compound & system & method & remark & result \\
\hline
interstitial H at the Σ3 (112)[1-10] symmetric tilt grain boundary in CsCl-type NiAl & one solute atom per 0.80 nm² & r2SCAN & not checked against measurements & ΔE$_{seg}$ for the preferred segregation site, vs an interstitial site in bulk NiAl (<0 = bound) -0.36 eV \\
interstitial O segregated to the NiAl(110)/3C-SiC(111) interface with Si termination of the SiC & most stable interstitial site, solute density one per 1.16 nm², cells matched 10:14 at the surfaces, in-plane twist 10.9°, SiC strains 1.4% and -0.6% & r2SCAN & not checked against measurements; an idealized interface, with no sites tried inside the SiC & ΔE$_{seg}$ (bulk interstitial reference in NiAl, negative = segregation favored) -3.39 eV \\
B in an interstitial site at the commensurate NiAl(110)/low-quartz SiO$_{2}$(0001) interface with O termination on the SiO$_{2}$ side & 1.74 nm² of interface per solute atom, surface cell ratio 15:8, relative rotation 30°, residual SiO$_{2}$ strain 2.9% / 0.8% & RPBE & not checked against measurements; an idealized interface, with no sites tried inside the SiO2; the partner has distorted & ΔE$_{seg}$ for the preferred segregation site, vs an interstitial site in bulk NiAl (<0 = bound) -3.13 eV \\